bare Rh(111), O atom (bonded to S, and to Rh of the surface) of intact adsorbed SOCl2, coverage 1.01 per nm² by RPBE ΔSCF on r2SCAN+rVV10 geometries (remark: not checked against measurements; at best metastable, as a reacted form is lower) -> O 1s CLS vs. S-bonded O in gas-phase SOCl₂ (WF of the adsorbate-free surface added) -3.12 eV